First-principles data

- Cs2K2Na4TeSe3 [Pm]: LDA (remark: doubtful: it includes the strain energy of another functional's geometry) energy relative to the composition-weighted average of CsKNa2Te2 and CsKNa2Se2 in their P21/m forms 11.19 meV/atom